* trigonal Ca2PbCl6 (space group P-31m), (0001) in-plane biaxial strain of -1.5%: vdW-DF-cx strain energy per atom 1.880 meV atom⁻¹, average in-plane normal stress (+ tensile, − compressive) -0.700 GPa
* hexagonal HfCuSn (space group P6_3/mmc): LDA (remark: doubtful: it includes the strain energy of another functional's geometry) formation energy per atom -0.3 eV atom⁻¹
* USnS (space group P4/nmm): PBEsol V/N 21 Å3/atom
* Pb2MnZnO2SeS (space group P3m1): PBEsol+DMFT largest local d moment surviving at long times in the paramagnet 4.784 μB, largest unscreened (instantaneous) d-shell local moment 4.807 μB
* orthorhombic MoAu2 (space group Immm): HSE06 (remark: doubtful: it includes the strain energy of another functional's geometry) formation energy per atom 0.5 eV atom⁻¹
* trigonal HfVSe2Te2 (space group P3m1), under an applied pressure of 1.5 GPa: r2SCAN density of states N(E) averaged over approximately EF ± 0.2 eV 0.493 states/eV per atom, spin polarisation near the Fermi level 67.73 %, largest on-site spin moment 1.608 μB
* CaInSbSe (space group R3m): rMS-RPBEl V/N 37 Å3/atom
* tetragonal Gd3Co2Zn (space group P4/mmm): HISS V/N 23 Å3/atom
* Hf6NiPt (space group Pm-3): PET-OMat-S (machine-learned potential) bulk elastic modulus 123 GPa
* double perovskite Cs2NaYbCl6: mBEEF V/N 31 Å3/atom
* triclinic CaNbVO6 (space group P1): r2SCAN median of the energy distribution of optical transitions 6.654 eV
* L12 Fe3Ga, -0.75% [111] uniaxial strain: PBEsol orbital moment m_orb of the most strongly magnetic element 0.059 μB, strain energy per atom 0.765 meV atom⁻¹, axial stress under uniaxial loading (tensile positive) -2.479 GPa
* tetragonal NbNiCo2 (space group P4/mmm): PET-OMat-S (machine-learned potential) (remark: without LO-TO splitting) ω_max(Γ) 247 1/cm
* orthorhombic NbMo3C4 (space group Fmm2): HSE06 V/N 10 Å3/atom
* hexagonal RbCsSc2S4 (space group P-6m2): DD-RSH-CAM computed minimum vertical band gap 4.105 eV
* tetragonal ordered Zr0.8Ti0.2In (space group P4/mmm): LDA (remark: doubtful: it includes the strain energy of another functional's geometry) formation energy per atom -0.4 eV atom⁻¹
* orthorhombic MgV2O4 (space group Cmcm), non-spin-polarized: HSE06 computed Eg 0.0 eV
* tetragonal SrZrO3, under an applied pressure of 3 GPa: r2SCAN relative volume change -1.817 %
* La8Bi2Te4SeS (space group C2/m): r2SCAN bulk elastic modulus 59 GPa
* orthorhombic MnBAsO (space group Pmc2_1), under an applied pressure of 3 GPa: rMS-RPBEl magnetic moment per atom 0.0 μB/atom
* Pd, biaxially strained by +1.5% in the (111) plane, cell otherwise fixed: r2SCAN mean nearest-neighbour distance 2.781 angstrom, shortest Pd nearest-neighbour distance 2.781 angstrom, longest Pd–neighbour distance in the first coordination sphere 2.809 angstrom
* tetragonal La2RhPt3Si4 (space group P-4m2): PET-OMAD-S (machine-learned potential) softest optical mode frequency at q = 0 (negative if unstable) 72.64 1/cm
* orthorhombic IrPtCu2Al2 (space group Fmm2): HSEsol+SOC computed Eg 0.0 eV
* SnTeS4 (space group P-1), P-1 order with 50% unlike pairs: PET-OMat-S+D3(BJ) (machine-learned potential) total-energy difference E − E(ordered C2/m) -3.454 meV atom⁻¹
* trigonal ordered Cs1.5Na1.5P (space group P3m1): r2SCAN (remark: doubtful: the gap is so narrow that the bands may be inverted) mh* (harmonic average over directions) 3.596 m_0
* tetragonal Fe7Co5PtNi (space group P4mm), under an applied pressure of 20 GPa: PBEsol density of states N(E) averaged over approximately EF ± 0.4 eV 0.974 states/eV per atom, spin polarisation near the Fermi level -53.00 %, largest on-site spin moment 2.653 μB
* monoclinic VReSe3Te (space group Pm), (001) in-plane biaxial strain of -2%: mTASK computed Eg 0.0 eV
* C16H24Cl2N2O4 (space group P-1), -2% biaxial strain in the (001) plane: HSE06+D3 computed minimum vertical band gap 2.598 eV, strain energy per atom 0.604 meV atom⁻¹, average in-plane normal stress (+ tensile, − compressive) -0.417 GPa
* rhombohedral Sr3N2 (space group R-3c): r2SCAN V/N 23 Å3/atom
* thiourea (CH4N2S) (space group Pnma), under an applied pressure of 8 GPa: HSE06+D3 computed Eg 4.0 eV
* cubic TiRuAl2 (space group F-43m), (111) in-plane biaxial strain of +1.5%: r2SCAN mh* (harmonic average over directions) 0.585 m_0, strain energy per atom 7.048 meV atom⁻¹, average in-plane normal stress (+ tensile, − compressive) 5.395 GPa
* monoclinic RhCu2Al4 (space group C2/m): HSE06 V/N 14 Å3/atom